tetragonal rutile VO2 (100) surface, 9.2-Å-thick slab by PBE -> WF 5.79 eV [measured: VO2 (P21/c): work function = 4.81 eV]
anti-K2NiF4-type Ca4Sb2O by rSCAN -> effective mass of electrons 0.24 m₀